The band of the Si-O stretch of O bonded to Hf and Si (mixed with the motion of the slab's own bonds; one mode per cell) at the reacting site after the step O-H* + HfCl4 → O-HfCl3* + HCl on amorphous SiO2 with 4.1 OH/nm² (cell area 1.5 nm²) was studied in rev-vdW-DF2 (remark: one small patch, and a learned potential made the glass; the product may have lower forms), where its mean length of the stretching bonds equals 1.599 Å.